DFT results

Within r2SCAN+U, Mn$_{5}$Sb(PO$_{4}$)$_{6}$ (P1, triclinic) is found to have a volume of 12 Å³ per atom. Within r2SCAN, K2Hg3IrO6 (C2/m) is found to have a volume of 16 Å³ per atom. Within r2SCAN, Hf$_{2}$PSe (R3m, rhombohedral) is found to have a volume of 19 Å³ per atom. Within r2SCAN, Pd13Se2 (P-1) is found to have a volume of 15 Å³ per atom. Within r2SCAN, MoRhIr$_{6}$ (P$\bar{6}$m2, hexagonal) is found to have a volume of 14 Å³ per atom. Within r2SCAN, YPt$_{2}$Si (Pnma, orthorhombic) is found to have a volume of 17 Å³ per atom. Within r2SCAN, Fe$_{3}$PtSb$_{8}$ (P2/m, monoclinic) is found to have a volume of 22 Å³ per atom. NdCr$_{2}$B$_{6}$ (Immm, orthorhombic) was studied in r2SCAN, where its volume equals 10 Å³ per atom. Within r2SCAN, HfCo$_{6}$Al$_{5}$ (Cmmm, orthorhombic) is found to have a volume of 12 Å³ per atom. ScZrZn$_{2}$Ga$_{2}$ (P$\bar{3}$m1, trigonal) was studied in r2SCAN, where its volume equals 17 Å³ per atom. LiTl(BF$_{4}$)$_{2}$ (R$\bar{3}$, rhombohedral) was studied in r2SCAN, where its volume equals 13 Å³ per atom. Within r2SCAN, MoMn4Al (F-43m) is found to have a volume of 13 Å³ per atom.